Calculated properties

Formula, Space group, Case, Theory, Result
ordered Mg0.5Cd0.5S, R3m, "biaxial ε∥ = +2%, (0001) plane", RPBE, wavenumber of the lowest-lying optical phonon at the Brillouin zone centre (negative if imaginary) 60.95 1/cm
BaSrF4, R-3m, -, PBEsol, wavenumber of the lowest-lying optical phonon at the Brillouin zone centre (negative if imaginary) 78.70 1/cm; mean high-frequency relative permittivity 2.357; isotropically averaged refractive index n(λ → ∞) 1.535; birefringence (ne − no) 0.000